Simulation summary

formula; space group; case; method; remark; result
Mo; Im-3m; Mo vacancy at the 1/2⟨111⟩ 71° mixed dislocation, Burgers vector 1/2⟨111⟩, line along ⟨111⟩, glide plane (110), one defect per 8.1 Å of line; RPBE on PBEsol geometries; the same calculation in r2SCAN missed its lab check in other metals; Eb to the dislocation, positive if attractive 1.86 eV
gas-phase PtI2 fragmenting into PtI and atomic iodine; -; -; PBE0-D3(BJ)//ωB97X-D3(BJ); "not checked against measurements; includes a large, rough spin-orbit shift"; bond dissociation energy at 0 K 2.68 eV
gas-phase reaction PMe2(hmds) → PMe2 + hmds; -; hmds: bis(trimethylsilyl)amido; ωB97M(2)//PBE0-D3(BJ); not checked against measurements; ΔH_diss(298 K) of the bond 348.8 kJ/mol
amorphous MoO3 with an OH density of 4.1 nm⁻², as a model of native Mo oxide; -; "reaction C3H9Si* + H2O → C3H10OSi + H* at a full inhibitor layer of (dimethylamino)trimethylsilane (bound by SiMe3(NMe2) + H* → SiC3H9* + C2H7N; 2.7 per nm²), 1.46 nm² supercell"; HSE06-D3(BJ)//r2SCAN+rVV10; "r2SCAN+rVV10 missed its lab check on layers' densities and losses; an approximate top, which may be no true saddle; one patch of a glass that a learned potential made"; "energy barrier with respect to the adsorbed state 1.38 eV; apparent barrier (transition state vs. separated reactants) 1.09 eV"
clean MgO(100) surface; -; Ti atom (bonded to 4 N, and to O of the surface) of intact adsorbed Ti(NMe2)4, coverage 0.71 × 10¹⁴ cm⁻²; r2SCAN+rVV10; -; "min. Ti-N bond distance 1.96 angstrom; longest Ti–N bond length 2.05 angstrom; r(Ti_ads–O_surf) 2.19 angstrom; Δz above the uppermost heavy atom of the adsorbate-free surface 2.5 angstrom"
atomic O adsorbed on hydroxylated rutile SnO2(110), with 4.7 terminal OH and 4.7 bridging OH per nm²; -; coverage 0.78 per nm², reacted: O2H (with OH from the surface, on Sn); r2SCAN+rVV10; "not checked against measurements; depends on the slab's thickness; other products may be lower"; adsorption energy with surface reaction, referenced to the gas-phase molecule (exothermic negative) -1.92 eV
formation of IrH2(OH)(CO)3 from IrH(CO)3 and H2O by gas-phase oxidative addition; -; -; PBE0-D3(BJ)//ωB97X-D3(BJ); the same calculation in ωB97M-V missed its lab check on transition metals' reaction enthalpies; 298 K reaction enthalpy 18.1 kJ/mol
wz-ZnO with a cation-site Be concentration of 8.33%; -; (0001) film, biaxial strain ε = 0%, one Zn44Be4O48 quasirandom cell, no domain walls; GGA-PBEsol; the same calculation in r2SCAN+rVV10 missed its lab check; effective piezoelectric coefficient d33,f of a clamped film along the film normal 5.29 pm/V
bare W(110) surface; -; "reaction C5H13O2Si* → C3H7* + C2H6O2Si* at a full inhibitor layer of trimethoxy(propyl)silane (bound by Si(nPr)(OMe)3 → SiC5H13O2* + CH2O* + ½ H2; 2.0 per nm²), 1.48 nm² supercell"; r2SCAN+rVV10; an unconfirmed saddle; "dTS(Si–C) of the bond cleaved in the reaction 2.65 angstrom; lower limit on the imaginary-mode wavenumber at the TS 110 cm^-1"
layered hexagonal (held flat) GaN with In on 8.33% of the cation sites; -; stress-free, one quasi-random Ga44In4N48 cell; HSE06 on r2SCAN+rVV10 geometries; not checked against measurements; "valence-band-edge shift from the wurtzite phase, referenced to the anions 0.40 eV; ΔEc relative to wurtzite (anion-aligned) -0.01 eV"
Si (Fd-3m) doped with 0.463 at.% substitutional B (2.3×10²⁰ cm⁻³); -; periodic dopants in the neutral charge state, lattice vectors of the r2SCAN-relaxed undoped host, spin-orbit effects omitted; r²SCAN; not checked against measurements; p/NA 1
non-crystalline SiO2 with 4.1 surface OH groups per square nanometer; -; "reaction O-H* + Ru(PhEt)(Et-chd) → O-Ru(PhEt)(Et-chd·H)* (Ru(PhEt)(Et-chd) = (1-ethyl-1,4-cyclohexadiene)(ethylbenzene)ruthenium) at a full inhibitor layer of (dimethylamino)trimethylsilane (bound by SiMe3(NMe2) + H* → SiC3H9* + C2H7N; 2.8 per nm²), 1.45 nm² periodic slab, gas held at 10 Pa"; transition-state theory on r2SCAN+rVV10; "not checked against measurements; a higher saddle may lie on the way; a spectator ligand has slipped on or left its metal; an unconfirmed saddle; crowded by its periodic images; one patch of a glass that a learned potential made; the product can fall back, so it assumes a further step that takes 1 s; the slab has a lower form; with estimated vibrations"; "lg(r_net / s⁻¹) per site, competing pathways excluded, T = 150 °C -42.6; lg(r_net / s⁻¹) per site, competing pathways excluded, T = 250 °C -37.6; lg(r_net / s⁻¹) per site, competing pathways excluded, T = 350 °C -34.2"
gas-phase dissociative ionization e⁻ + ZnEt2(OMe2) → ZnEt2⁺ + Me2O + 2 e⁻; -; -; PBE0-D3(BJ)//ωB97X-D3(BJ); not checked against measurements; thermodynamic energy threshold E_thr at 0 K 8.16 eV
gaseous SiMe2; -; -; PBE0-D3(BJ); -; "dipole moment 1.38 D; energy of the highest-lying occupied molecular orbital -5.96 eV; calculated energy difference between the LUMO and the HOMO 3.87 eV; zero-point vibrational energy (ZPVE) 186.0 kJ/mol; S°_298 302 J/(mol K); harmonic wavenumber of the most intense infrared absorption 660 cm^-1"
zinc blende BP; -; point defect Mg_B, charge -1, defect conc. 1E20 cm-3, w/o free-carrier scattering; r2SCAN + T-matrix and Boltzmann transport; this method missed its lab check on dopants that give free carriers; "⟨τph-def⁻¹⟩ at 1.5 THz 0.15 ns⁻¹; ⟨τph-def⁻¹⟩ at 2 THz 0.50 ns⁻¹; ⟨τph-def⁻¹⟩ at 3 THz 3.7 ns⁻¹; ⟨τph-def⁻¹⟩ at 4 THz 88 ns⁻¹; ⟨τph-def⁻¹⟩ at 6 THz 96 ns⁻¹; ⟨τph-def⁻¹⟩ at 8 THz 160 ns⁻¹"
isolated Au⁰–Bi⁰ atom pair; -; lowest-energy state found, with respect to the isolated atoms; scalar-relativistic MP2; "not checked against measurements; lacks spin-orbit coupling, which matters here"; "interatomic potential at 1.2 Å 172.4 eV; interatomic potential at 1.3 Å 112.3 eV; interatomic potential at 1.4 Å 72.01 eV; interatomic potential at 1.5 Å 45.58 eV; interatomic potential at 1.6 Å 28.35 eV; interatomic potential at 1.8 Å 9.798 eV"
aqueous conversion of [Sr(C3H2O4)(H2O)6] (square antiprismatic, singlet, ligand bound by 2 carboxyl O) to [Sr(C3H2O4)(H2O)6] (capped trigonal prismatic, singlet, ligand bound by 1 carboxyl O); -; ligand, in any protonation state: malonate; PBE0-D3(BJ)/SMD//B3LYP-D4 with no outer waters; not checked against measurements; standard Gibbs energy change (ΔG°, 25 °C) -0.1 kJ/mol
aqueous conversion of [NbO(C4H4O6)(OH)2]⁻ (octahedral, singlet, ligand bound by 1 alcohol OH and 2 carboxyl O, protonated at alcohol O and coordinated alcohol O) to [NbO(C4H4O6)(OH)2]⁻ (octahedral, singlet, ligand bound by 1 alcohol O and 2 carboxyl O, protonated at alcohol O and carboxyl O); -; ligand, in any protonation state: L-tartrate; ωB97M-V/SMD//B3LYP-D4 with 12 explicit outer waters and a learned potential's vibrations; "not checked against measurements; unsure by about 10 kJ/mol"; standard Gibbs energy change (ΔG°, 25 °C) 5.0 kJ/mol
amorphous Si2N2O surface terminated with 1.7 NH2, 3.4 OH and 3.4 NH groups per nm²; -; reaction NH2* + BuSH → SBu* + NH3 (BuSH = butanethiol), 1.18 nm² supercell; optB88-vdW//r2SCAN+rVV10; "not checked against measurements; its edge-sharing tetrahedra may be unusually reactive; one patch of a glass that a learned potential made; the slab has a lower form"; reaction energy from the separated reactants to the separated products -0.31 eV
interstitial Cl in non-crystalline In-Ga oxide of metal ratio In:Ga = 1:5; -; relative to ½Cl2 with EF at the conduction band minimum, for a site whose q = -1 configuration is chloride, Cl bridging two Ga atoms at 2.33 and 2.67 Å; DD-PBE0; "a learned potential made the glass; not checked against measurements; one site in one model"; defect formation energy, q = -1 -1.63 eV
bare Cu(111); -; reaction Mo(CO)6 → Mo(CO)5* + CO*, 0.88 nm² cell; optB88-vdW//r2SCAN+rVV10; not checked against measurements; final-state energy with products adsorbed, relative to reactants at infinite separation -1.16 eV
intermediate minimum on the potential energy surface for the gas-phase ligand exchange MoOF4 + Al(CH3)2Cl → MoOClF3 + Al(CH3)2F; -; singlet spin state, old bonds retained alongside the new; PW6B95-D3(BJ)//ωB97X-D3(BJ); not checked against measurements; ΔH_298 with respect to the isolated reactants -102.9 kJ/mol
the product complex of the gas-phase ligand exchange Al(N(CH3)2)3 + AlH3 → AlH(N(CH3)2)2 + AlH2(N(CH3)2); -; singlet; ωB97X-D3(BJ); -; "r(Al–N) for the bond made in the reaction 1.95 angstrom; Al–N Mayer BO (bond made in the reaction) 0.65"
zinc blende Si0.5Ge0.5; F-43m, cubic; point defect Pt_Si, ordered alloy, total magnetic moment 2 μB for q = 0 and 1 μB for q = -1; DD-r2SCAN; "the same atoms are lower as another defect; the spin is unsure"; "ΔQ in the one-dimensional configuration coordinate diagram (0/-1) 3.19 amu^½ Å; maximum ionic displacement between the 0 and -1 charge states 0.15 angstrom"
TiN(111), with a full layer of NH in the places of the next N; -; "band of the bend of NH bonded to three Ti (the highest in wavenumber of 3 such; 3 modes per cell), cell area 0.9 nm²"; GGA-PBEsol; "such values missed their lab check in r2SCAN+rVV10; an idealized termination"; mean harmonic wavenumber weighted by IR intensity 664 cm^-1
tetragonal (P42/nmc) HfO2 with La on 6.25% of the cation sites and compensating vacancies on 1.56% of the O sites; -; clamped to the polar phase's (111) plane at -3% biaxial strain, in its own lowest orientation, one quasi-random Hf30La2O63 cell; LDA; "the same calculation in r2SCAN+rVV10 missed its lab check; the tetragonal cell is distorted, and is tetragonal only on average"; "one third of the trace of the static dielectric tensor at fixed strain 35.8; clamped static out-of-plane κ for a fourfold axis about 55° to the film normal 50.3; lowest principal static dielectric constant at constant strain 25.1; intermediate principal clamped static permittivity ε^S 25.7; highest principal component of the static clamped-strain permittivity 56.6"
NiSi(010) slab with one Pt atom substituted at the Si site 1.6 Å below its Ni/Si-terminated surface; -; b < a < c setting; r2SCAN+rVV10 on rescaled rev-vdW-DF2 geometries; "the same calculation in rev-vdW-DF2 missed its lab check on pure metals; a host atom moved far off its site"; "substitutional energy of Pt at the Si site (μ_Pt and μ_Si from the pure solids) 0.56 eV; E_segr from a like site at 5.0 Å depth to this site (negative if exothermic) -1.05 eV"
zinc-blende ZnS(110), with one H2S for each top Zn, a third of them split into SH and H; -; "Cl atom (in Cl3Hf; bonded to Hf; one of 3 alike) of the adsorbed product of the step S-H* + HfCl4 → S-HfCl3* + HCl, coverage 0.82 per nm²"; r2SCAN on r2SCAN+rVV10 geometries; "the surface is metastable, as it has a lower form; the product may have lower forms"; "ground-state partial charge on Cl from Bader analysis -0.61 e; QTAIM charge of Cl in the presence of the core hole, including the hole's charge 0.07 e; screening electrons gained by the adsorbate with the core hole (Bader count, which overstates charge transfer) 0.24"
gas-phase reaction Ta(SiH3)Cl4 → Ta(SiH3)Cl3 + Cl; -; -; a collision-limit estimate on ωB97M-V//PBE0-D3(BJ); not checked against measurements; "upper bound on log10(k∞/s⁻¹) at 200 °C -23.6; upper bound on log10(k∞/s⁻¹) at 300 °C -16.6; upper bound on log10(k∞/s⁻¹) at 400 °C -11.6"
a Ga dangling bond (backed by three As) near the interface of Al2O3 on In0.5Ga0.5As(110); -; 1.1 Å into the In0.5Ga0.5As from interface 1, the upper (110) face of In0.5Ga0.5As against Al2O3; r²SCAN; "one site in one model; a charge may be bound only by the small cell; the same calculation in HSE06 failed its lab check on Si and SiC"; U_eff = E(q+1) + E(q−1) − 2E(q) at q = 0 -0.09 eV
reaction Ru(C2H5)Cp(CO)2* + O* → Ru(CH3CH)Cp(CO)2* + OH* on Ru(0001) precovered with 5.0 O per nm²; -; surface cell area 1.59 nm²; harmonic transition-state theory on r2SCAN+rVV10//rev-vdW-DF2; "the same calculation in rev-vdW-DF2 missed its lab check on clean surfaces' barriers; may be too fast, as any rise to the separated fragments isn't counted"; "log₁₀(k1/s⁻¹), forward step, per site with θ = 1 for each adsorbed reactant, T = 200 °C 2.1; log₁₀(k1/s⁻¹), forward step, per site with θ = 1 for each adsorbed reactant, T = 300 °C 3.9; log₁₀(k1/s⁻¹), forward step, per site with θ = 1 for each adsorbed reactant, T = 400 °C 5.3"
m-HfO2; -; point defect Co_i, charge +2, spin 1/2, about Ci symmetry, nucleus: Hf with 7 O at 2.05 to 2.23 Å and 1 Co at 2.53 Å, 2.53 Å from the atom with the most spin, mean of 2 alike; r2SCAN on HSE06 geometries; "hardly checked against measurements for such a metal; the isotropic part lacks core polarization"; "isotropic hyperfine coupling constant of ¹⁷⁷Hf -0.21 MHz; ¹⁷⁷Hf anisotropic hyperfine parameter b (A∥ = a + 2b) 0.29 MHz"